First-principles data

CuAu3InSb (space group R3m) by DFT (PBEsol) (remark: doubtful: the cell and its end members may not have kept one structure) => E_mix (ref. Cu4InSb and Au4InSb, both F-43m) -21.48 meV per atom